DFT results

Compound  Functional  Calculated largest energy gap near the Fermi level [eV]  Calculated occupied-unoccupied gap [eV]
Ruddlesden–Popper Ba₃Zr₂O₇  DFT (LDA)  3.101  3.101